r2SCAN+rVV10 shifted to the HSE06 gap predicts that CaP6Sr8 (R-3) has a calculated onset above band gap of 0.60 eV, an onset of direct absorption at 10 per μm of 2.18 eV, a direct absorption at 589 nm of 4.8 per μm and an efficiency of an ideal solar cell 0.5 μm thick by direct absorption of 15.7 %. r²SCAN gives As4Ca2NiPd3 (P-4m2) a mean Bader basin volume (Ca) of 13.9 Å³, a mean Bader basin volume (Ni) of 14.7 Å³, a mean Bader basin volume (Pd) of 20.0 Å³ and a mean Bader basin volume (As) of 20.7 Å³.